Calculated properties

W2GaC (space group No. 166) | HSE12s (remark: doubtful: the cell is unstable against strain in DFT) | elastic constant C11: 210.9 GPa | elastic constant C12: 172.6 GPa | elastic constant C13: 211.8 GPa | elastic constant C33: 410.7 GPa | elastic constant C44: -137.0 GPa
CaZrN2O8 (space group P-3) | MACE-MPA-0 (machine-learned potential) | elastic constant C11: 50.53 GPa | elastic constant C12: 84.63 GPa | elastic constant C13: 44.43 GPa | elastic constant C33: 93.04 GPa | elastic constant C44: -26.42 GPa
FeI3 (space group No. 162) | rVV10 (remark: doubtful) | elastic constant C11: 26.55 GPa | elastic constant C12: 21.92 GPa | elastic constant C13: 1.90 GPa | elastic constant C33: 22.43 GPa | elastic constant C44: 0.52 GPa
CS2 (space group No. 136), at 1.5 GPa | rVV10 | elastic constant C11: 17.43 GPa | elastic constant C12: 17.45 GPa | elastic constant C13: 13.99 GPa | elastic constant C33: 23.99 GPa | elastic constant C44: 6.10 GPa
CsCuBr2I (space group I4/mmm), on the lattice of CsAgBr2I | r²SCAN | elastic constant C11: 25.48 GPa | elastic constant C12: 3.55 GPa | elastic constant C13: 4.05 GPa | elastic constant C33: 31.21 GPa | elastic constant C44: 5.24 GPa
C4Cl3CoO4Si (space group No. 146) | PET-OMAD-S+D3(BJ) (machine-learned potential) | elastic constant C11: 9.63 GPa | elastic constant C12: 9.40 GPa | elastic constant C13: 1.21 GPa | elastic constant C33: 20.33 GPa | elastic constant C44: 3.07 GPa
ScZr2Rh4Zn (space group R-3m) | PET-MAD-S 1.6 (machine-learned potential) | elastic constant C11: 223.6 GPa | elastic constant C12: 129.8 GPa | elastic constant C13: 112.2 GPa | elastic constant C33: 241.9 GPa | elastic constant C44: 8.16 GPa
HfZrZn12In2 (space group I4/mmm) | MACE-MPA-0 (machine-learned potential) | elastic constant C11: 130.0 GPa | elastic constant C12: 45.59 GPa | elastic constant C13: 50.55 GPa | elastic constant C33: 78.19 GPa | elastic constant C44: -10.25 GPa
ZrAgAl (space group No. 189), on the lattice of ZrPtAl | PET-OMAD-S (machine-learned potential) | elastic constant C11: 183.1 GPa | elastic constant C12: 99.20 GPa | elastic constant C13: 157.2 GPa | elastic constant C33: 123.5 GPa | elastic constant C44: 84.89 GPa
PbSnBi2 (space group Fm-3m) | MACE-MPA-0 (machine-learned potential) | elastic constant C11: 40.89 GPa | elastic constant C12: 54.23 GPa | elastic constant C44: 20.73 GPa
Hf4O5 (space group I4/m) | PET-OMat-S (machine-learned potential) | elastic constant C11: 376.0 GPa | elastic constant C12: 116.2 GPa | elastic constant C13: 86.25 GPa | elastic constant C33: 490.9 GPa | elastic constant C44: 37.12 GPa
Ca2Ir4CdSi3 (space group No. 115) | SevenNet-l3i5 (machine-learned potential) | elastic constant C11: 183.8 GPa | elastic constant C12: 132.4 GPa | elastic constant C13: 123.6 GPa | elastic constant C33: 174.9 GPa | elastic constant C44: -9.84 GPa